DFT results

Crystal	Symmetry	Case	Functional	Remark	Result
Hf6C5	C2/m	Cl substituting for C (site 1 of 3), 6.67% Cl	DFT (PBEsol)	-	DOS within ~0.4 eV of E$_F$ 0.269 states/eV per atom
Ge3SSeTe	P3m1	(11-20) surface plane, t_film = 9.9 Å	DFT (PBEsol)	-	average distance from each atom to its closest neighbor 2.510 Å; film thickness (nucleus to nucleus) 8.200 Å; shortest interatomic distance d$_{min}$ 2.281 Å
ordered Hf$_{0.5}$Zr$_{0.25}$Ti$_{0.25}$O$_2$	I$\bar{4}$, #82	-	MACE-MPA-0 (machine-learned potential)	doubtful: the cell and its end members may not have kept one structure	enthalpy of mixing ΔH$_{mix}$ from the I41/a end members HfZrO$_4$ and HfTiO$_4$ -3.871 meV/atom
NiSi$_3$Y(1 0 0) surface	Cmmm, #65	7.8 Å film	DFT (PBE)	-	DOS within ~0.2 eV of E$_F$ 0.457 states/eV per atom
B$_2$CoMn(1 0 0) surface	Pmn2$_1$, #31	4.5 Å film	SevenNet-l3i5 (machine-learned potential)	-	surface energy per unit area 2.9 J m-2
Ga4As3P	P-43m	-	PBE+D3(BJ)	-	highest phonon frequency at q = 0 for the cell used in the calculation 346.4 1/cm; enthalpy of mixing ΔH$_{mix}$ from the F$\bar{4}$3m end members GaAs and GaP 5.434 meV/atom
MoSi$_6$W$_2$	C2/m, #12	neutral Si monovacancy (V$_\text{Si}$) (next to 3 Mo, 5 Si and 2 W), 27-atom cell, from the pure elements	DFT (PBEsol)	-	energy of formation 3.0 eV
Ge$_3$N$_8$Zr$_3$	C2, #5	-	HSE06@PBE	-	calculated widest band gap in the vicinity of the Fermi level 2.925 eV; calculated energy separation between the highest filled and lowest empty states 2.925 eV
strontium chloride(0 1 0) surface	Pnnm, #58	6.6 Å film	HSE06@PBE	-	ionization potential (IP) 8.6 eV
half-Heusler niobium iron antimonide	-	neutral Fe interstitial (Fe$_\text{i}$), 24-atom cell	DFT (PBEsol)	doubtful: the moment doesn't fit the electron count, so bands are partly filled on this k-mesh	calculated energy separation between the highest filled and lowest empty states 0.000 eV
vanadium dioxide	-	(100)-oriented film, about 11 Å thick	HSE06+D3(BJ)-ATM	-	net magnetization 0.3 μ_B/atom
SnGeSb4Te8	-	sheet	DFT (PBEsol)	-	enthalpy of formation -0.1 eV atom⁻¹
In2H2Cl3F	Fmmm	-	DFT (PBE)	-	enthalpy of formation -0.8 eV atom⁻¹
HfSn3S8	P-3m1	sheet, 1 layer	HSE06@PBE	-	ionization potential (IP) 7.4 eV
ordered Na$_{0.25}$Li$_{0.75}$Cl	Pm$\bar{3}$m, #221	-	DFT (PBE)	-	highest phonon frequency at q = 0 for the cell used in the calculation 269.2 1/cm; enthalpy of mixing ΔH$_{mix}$ from the Fm$\bar{3}$m end members NaCl and LiCl 33.24 meV/atom
rhombohedral barium titanate	-	In-on-Ti substitution (In$_\text{Ti}$), 1 in 7	HSE06 hybrid DFT	doubtful	total spin magnetic moment of the cell 0.999 μB